{"compound": "tetragonal CdSnO2", "space_group": "P4mm, tetragonal", "method": "rev-vdW-DF2", "ΔEf [eV per atom]": -1.12}
{"compound": "cubic EuOs4P12", "space_group": "Im-3, cubic", "method": "PBE+U", "ΔEf [eV per atom]": -0.56}